DFT results

PBE0-D3(BJ)//ωB97X-D3(BJ) gives the gas-phase dissociative ionization e⁻ + Te(tBu)Cl → TeCl + tBu⁺ + 2 e⁻ (remark: not checked against measurements) a thermodynamic threshold (T = 0 K) of 8.73 eV. r²SCAN predicts that the C_i–Cl_Mo defect pair in molybdenum (Mo) (Im-3m) (supercell of 108 sites, d<sub>pair</sub> = 2.39 Å, no host neighbors in common, CN(C–Mo) = 5) has an offset Δr(Cl) from the lattice site of 0.97 angstrom. PBEsol on rescaled r2SCAN geometries predicts that an extra S atom in amorphous Ta2N (in one cell, at the highest saddle of the easiest endless path, with nearby atoms Ta 2.25, Ta 2.34, Ta 2.38, Ta 2.44, Ta 2.53, Ta 2.78 Å away, without zero-point energy) (remark: not checked against measurements; a most stable site has a host atom moved to another place, and a lower one may have been missed; an unconverged hop may be higher; for H in metallic glasses such barriers are mostly above the measured ones; a learned potential made the glass) has an E<sub>a</sub> for diffusion of 3.28 eV. HSE06-D3(BJ)//r2SCAN+rVV10 predicts that the reaction CH3* + H* → CH4(g) (recombinative desorption) at two bonded surface atoms (In-CH3 and N-H) on otherwise clean GaN(10-10) surface (1.32 nm² supercell) (remark: not checked against measurements) has a ΔE<sub>rxn</sub> (separated products) of 2.02 eV, a ΔE(ads. products), pre-desorption reaction energy of 1.69 eV and a desorption energy of the gaseous product of 0.33 eV.